First-principles data

formula; space group; case; functional; remark; result
the aqueous reaction HF + Si(OH)3(NH2) → NH3 + SiF(OH)3; -; undissociated molecules at 1 mol/L in pure water, no explicit solvent; PBE0-D3(BJ)/SMD//B3LYP-D4; "checked against only a few measurements; the continuum hydrates HF too weakly"; Gibbs energy of reaction at 25 °C -75.1 kJ/mol
reaction Ru(Me-amd)2(CO)2* + H* → Ru(Me-amd)(CO)2* + HMe-amd* on Ru(0001) precovered with 5.0 H per nm²; -; 1.59 nm² cell, HMe-amd: N,N'-dimethylacetamidine, Me-amd: N,N'-dimethylacetamidinate; harmonic transition-state theory on RPBE//rev-vdW-DF2; "the saddle has no imaginary mode on a rigid slab; the search may have missed a lower arrangement of the layer; the barrier may be too low, as DFT didn't follow the whole path; DFT didn't follow the whole path; may be too fast, as any rise to the separated fragments isn't counted"; "log10 of the forward rate constant in s⁻¹ (200 °C, per site at unit coverages) 7.8; log10 of the forward rate constant in s⁻¹ (300 °C, per site at unit coverages) 8.8; log10 of the forward rate constant in s⁻¹ (400 °C, per site at unit coverages) 9.5"
the reaction CH3C(CH)(CH3)NH2* → CH3C(C)(CH3)NH2* + H* on Co(0001); -; -; rev-vdW-DF2; this method missed its lab check; activation barrier from the adsorbed reactant 0.28 eV
ZnS; F-43m; slip by 1/2[1-10] on (111), in the shuffle set; HSE06 on r2SCAN geometries; not checked against measurements; unstable stacking fault energy (also relaxed sideways) 839 mJ/m²
pristine MgO(100); -; Cl atom (bonded to Al) of intact adsorbed AlCl3, coverage 0.71 × 10¹⁴ cm⁻²; r2SCAN+rVV10; -; "bond length Cl-Al 2.12 Å; height above the adsorbate-free surface's top heavy atom 3.1 Å"
clean iridium (111) surface; -; reaction HfCl4 → HfCl3* + Cl*, surface cell area 1.02 nm²; optB88-vdW//r2SCAN+rVV10; r2SCAN+rVV10 missed its lab check on barriers; "activation barrier (from the adsorbed state) 0.42 eV; transition-state energy (relative to the separated reactants) -1.29 eV"
Si2N2O/Si(001); -; Si dangling bond (backed by three Si, a centre of the Pb family) near the interface, 0.8 Å into the Si from interface 1, total charge 0, reaction: Si-H + HF → Si-F + H2; RPBE; "one path at one site in one model; an end point may not be fully relaxed; not checked against measurements"; "forward barrier 0.20 eV; reverse barrier 1.02 eV; reaction energy (final less initial state) -0.82 eV"
the aqueous cleavage of the Si-O bond of Si(OH)3-OZr(OH)3 (a cluster model of a silicate of Zr) by HF; -; 3 further explicit waters, etchant at 1 mol/L, associative path; ωB97M-V/C-PCM//B3LYP-D4; "this method missed its lab check; includes the metal's uptake of water; the metal may hold too few waters; forms with a further bridge, which can be much lower, were left out"; "Gibbs energy of the reactant complex relative to the separated reactants (25 °C) -68.8 kJ/mol; Gibbs energy of the first transition state relative to the separated reactants (Si-F forms and H transfer, 25 °C) -1.3 kJ/mol; Gibbs energy of the intermediate relative to the separated reactants (adduct, 25 °C) -48.9 kJ/mol; Gibbs energy of the second transition state relative to the separated reactants (Si-O breaks, 25 °C) -27.3 kJ/mol; Gibbs energy of the product complex relative to the separated reactants (25 °C) -45.9 kJ/mol"
non-crystalline SnO2; -; reaction Sn-O + HF → Sn-F + H-O of one molecule with one Sn-O bond, representative scissile bond of 2.02 Å, attacked Sn center 6-fold coordinated by O, departing O 3-fold by Sn, angled 123° and 139° from that bond; r2SCAN+rVV10; "this method missed its lab check on reaction energies; a learned potential made the glass; other bonds change too; the search is unsure in glasses with a metal; the molecule splits at another bond first; the attacked bond doesn't fully break"; "free energy of reaction (each gas at 1 bar, 25 °C) 0.46 eV; free energy of reaction (each gas at 1 bar, 400 °C) 1.07 eV; free energy of reaction (each gas at 1 bar, 900 °C) 1.86 eV"
oxygen vacancy (V_O) in amorphous indium gallium zinc oxide with In:Ga:Zn = 3:1:1; -; mean over samples, Fermi level at the conduction band minimum, against ½O2; DFT-r2SCAN; "a learned potential made the glass; not checked against measurements"; "formation energy at the most stable site (charge +2) 1.48 eV; formation energy at the most stable site (charge 0) 2.61 eV"
Si–C cleavage reaction of SiF3-CH(SiH3)2 (a cluster modeling SiC or SiCO) with HF in water; -; 3 additional explicit water molecules, 1 M etchant, associative mechanism; ωB97M-V/SMD//B3LYP-D4; this method missed its lab check; "Gibbs energy of the reactant complex relative to the separated reactants (25 °C) 28.2 kJ/mol; Gibbs energy of the first transition state relative to the separated reactants (Si-F forms and H transfer, 25 °C) 29.6 kJ/mol; Gibbs energy of the intermediate relative to the separated reactants (adduct, 25 °C) 7.1 kJ/mol; Gibbs energy of the second transition state relative to the separated reactants (Si-O forms, Si-C breaks and 2 H transfers, 25 °C) 148.4 kJ/mol; Gibbs energy of the product complex relative to the separated reactants (25 °C) -63.8 kJ/mol"
Ag at the Σ5 (210)[001] symmetric tilt grain boundary in fcc Rh; -; one solute atom per 0.81 nm²; DFT-PBEsol; only its sign in r2SCAN was checked against measurements; Rice-Wang change in the work of separation per solute atom (negative if embrittling) (solute at its most stable site on either fracture surface) -0.94 eV
gas-phase dissociative ionization e⁻ + V(NMe2)4 → V(NMe2)3⁺ + NMe2 + 2 e⁻; -; -; PBE0-D3(BJ)//ωB97X-D3(BJ); not checked against measurements; thermochemical threshold energy at 0 K 8.77 eV
substitutional N on the O site in amorphous In-Zn-O (In:Zn = 2:1); -; at an O site with original In–O bond lengths of 2.04, 2.05 and 2.11 Å, E_F at the CBM, referenced to ½N2 and ½O2; HISS; "a learned potential made the glass; not checked against measurements, and a related check on crystals missed; a single hole may be bound too weakly; one site in one model"; formation energy (charge 0) 4.83 eV
Si in place of one Ni atom 1.6 Å below the Ni/Si-terminated NiSi(010) surface; -; axes b < a < c; rev-vdW-DF2; "this method missed its lab check on pure metals; metastable, as a structure with a displaced host atom lies lower"; "substitution energy (Si taken from solid Si, Ni returned to ferromagnetic solid Ni) 1.84 eV; segregation energy (from the like site 5.0 Å deep, negative if this site is favored) -0.74 eV"
clean tungsten (110) surface; -; "reaction HfCp(OMe)3 → Hf(C5H5)(OMe)2* + OMe* (HfCp(OMe)3 = (cyclopentadienyl)trimethoxohafnium) at a full inhibitor layer of acetylacetone (enol) (bound by Hacac → C5H7O2* + ½ H2; 2.7 per nm²), 1.48 nm² supercell, gas pressure 10 Pa"; transition-state theory on rev-vdW-DF2//r2SCAN+rVV10; "not checked against measurements; with estimated vibrations"; log10 of the rate constant of the reaction from the adsorbed state in s⁻¹ (250 °C) -15.9
amorphous SiO2 with 4.1 OH groups/nm²; -; "Zr atom (in Cl2Zr; bonded to 2 Cl, and to 2 O of the surface) of the adsorbed product of the step O-H* + O-ZrCl3* → (O)2ZrCl2* + HCl (earlier: ZrCl4 binds at O-H and loses Cl as HCl), coverage 0.69 × 10¹⁴ cm⁻²"; PBEsol ΔSCF on r2SCAN+rVV10 geometries; "not checked against measurements; one small patch, and a learned potential made the glass; the surface is metastable, as it has a lower form; the product may have lower forms; less sure for a transition metal in a compound"; core-level Zr 3d5/2 binding-energy shift (relative to Zr bonded to 4 Cl in gaseous ZrCl4) -0.79 eV
transition state of the gas-phase reaction MoOCl4 + SiH(OSiH3)3 → MoO(Si(OSiH3)3)Cl3 + HCl; -; "singlet path; second reactant: a molecular model of a hydride; surface modeled: silica"; ωB97X-V; -; "H-Cl distance (forming bond) 1.64 Å; H-Cl Mayer bond order (forming bond) 0.36"
gaseous In(C5Me5)Me; -; name: methyl(pentamethylcyclopentadienyl)indium; PBE0-D3(BJ)//ωB97X-D3(BJ); "not checked against measurements; a structure keeps a stray imaginary mode"; "adiabatic electron affinity (the anion is rearranged) 1.57 eV; anion vertical detachment energy (the anion is rearranged) 2.17 eV"
amorphous In-Ga-Zn oxide (In:Ga:Zn = 2:2:1); -; "O atom (bonded to 2 Ga and 1 Zn; 3.13 Å from the defect) at interstitial H (charge -1; as a hydroxyl; nearest metals Zn at 2.4 Å, Ga at 2.5 Å, In at 2.5 Å, In at 3.0 Å and Ga at 3.2 Å)"; DFT-r2SCAN; "such values missed their lab check; a learned potential made the glass; it may ionize in a larger cell; metals trap two of the electrons, and in HSE06 such forms are almost never as stable as charge +1"; "quadrupole coupling C_Q of ¹⁷O 5.65 MHz; field-gradient asymmetry η 0.61"
otherwise clean Si(111)-(2×2) with adatoms; -; reaction CH3* + H* → CH4(g) (recombinative desorption) at an adatom and the nearest rest atom (Si-CH3 and Ge-H), 1.54 nm² supercell; r2SCAN+rVV10; this method missed its lab check on barriers; "activation barrier 2.89 eV; reverse barrier (from the adsorbed products) 1.90 eV"
AlN(0001), with NH2 on three in four of the top Al atoms and NH3 on the rest, carrying the product of N-H* + MoO2Cl2 → N-MoO2Cl* + HCl; -; reaction MoO2Cl* + H2 → MoHOCl(OH)*, 1.00 nm² cell; rev-vdW-DF2//r2SCAN+rVV10; "not checked against measurements; the polar slab has an unscreened field; the precursor's own reaction is doubtful; the reference surface relaxed to a lower form"; "activation barrier (from the adsorbed state) 1.66 eV; transition-state energy (relative to the separated reactants) 1.56 eV; reaction energy (from the separated reactants to the adsorbed products) 0.83 eV"
an isolated pair of neutral Tc and Cs atoms; -; lowest electronic state found, relative to the separate atoms; scalar-relativistic LDA; not checked against measurements; "interaction energy (0.8 Å apart) 649.4 eV; interaction energy (0.9 Å apart) 412.0 eV; interaction energy (1 Å apart) 267.3 eV; interaction energy (1.1 Å apart) 173.4 eV; interaction energy (1.2 Å apart) 113.8 eV; interaction energy (1.3 Å apart) 74.22 eV"
N2(ads) on RhAl(110) with Al/Rh termination; -; -; optB88-vdW//rev-vdW-DF2; the same calculation in rev-vdW-DF2 missed its lab check; "adsorption energy (negative if bound) -0.53 eV; formation energy (against NH3(g) and H2(g)) 1.02 eV"
a Ga vacancy near the interface of pseudomorphic Al0.5Ga0.5N on GaN(0001); -; 6.0 Å into the Al0.5Ga0.5N from interface 2, the N face, (000-1), of GaN against Al0.5Ga0.5N, at a site bonded to 4 N; HISS; "one site in one model; the same calculation in HSE06 missed its lab check"; effective correlation energy U (charge -1) 0.54 eV
gas-phase EI fragmentation pathway W(CO)5(PH3) + e⁻ → [W(CO)4(PH3)]⁺ + CO + 2e⁻; -; -; r2SCAN-D4//ωB97X-D3(BJ); not checked against measurements; thermochemical threshold energy at 0 K 9.97 eV
*CH2CCH + *O → *CH2CC + *OH on Cu(111); -; -; RPBE//rev-vdW-DF2; -; activation barrier from the separately adsorbed reactants 0.77 eV
Ga1 P1; F-43m, no. 216; In substituting for Ga at the (111) coherent twin boundary, rotation-type twin, total supercell charge 0; HSE06 on r2SCAN geometries (VASP); not checked against measurements; segregation energy (on the site nearest the fault plane, negative if bound) -0.026 eV
hydroxylated α-Al2O3(0001) surface with 15.3 bridging OH groups per nm²; -; "surface O atom (bonded to H and 2 Al, and to Ga of the adsorbate; donating 2 H bonds to O; level with the adsorbate-free surface's top heavy atom) beside intact adsorbed GaCl, coverage 0.73 × 10¹⁴ cm⁻²"; PBEsol ΔSCF on r2SCAN+rVV10 geometries; "its lab check passed, but had no case like this; partly dissociated, with a bond stretched by over 18%"; "core-level O 1s binding energy (from the vacuum level of the adsorbate-free surface, calibrated to one measured line) 535.69 eV; core-level O 1s binding-energy shift (relative to the substrate's own line) 1.34 eV"
Hf-substituted beta-Ga2O3 (C2/m, Ga-site fraction 1.67%, dopant concentration 6.3×10²⁰ cm⁻³); -; neutral dopant in a periodic supercell, site coordinated by 6 O, undoped r2SCAN lattice parameters, without SOC; LAK on r2SCAN geometries; not checked against measurements; number of free electrons per dopant 1
reaction AlH(N(CH3)2)* → Al(N(CH3)2)* + H* on Al-terminated Al3Ti(110); -; -; harmonic transition-state theory on optB88-vdW//rev-vdW-DF2; the same calculation in rev-vdW-DF2 missed its lab check on barriers; "log10 of the forward rate constant in s⁻¹ (200 °C) 4.7; log10 of the forward rate constant in s⁻¹ (300 °C) 6.1; log10 of the forward rate constant in s⁻¹ (400 °C) 7.1; log10 of the backward rate constant in s⁻¹ (300 °C, per site at unit coverages) 11.2"
unsupported 12-cation-layer ZrO2 (100) slab cleaved from the tetragonal P42/nmc phase; -; Miller indices referred to a 3.6 × 3.6 × 5.2 Å cell, clean surface; LDA on r2SCAN+rVV10 geometries; not checked against measurements; "surface energy (mean of both faces) 1.53 J/m²; energy relative to the bulk monoclinic (P21/c) phase 352.8 meV per cation; energy of the crystal that it was cut from relative to the bulk monoclinic (P21/c) phase 54.7 meV per cation; magnitude of the difference between its faces' vacuum levels 0.01 eV"